{"compound": "ordered MoS0.5Te0.5Se", "space_group": "Pm, No. 6", "method": "DFT-LDA", "remark": "doubtful: it includes the strain energy of another functional's geometry", "Mo2STe3–Mo2SSe3 mixing energy (Pm endmembers as reference) [meV per atom]": -11.76}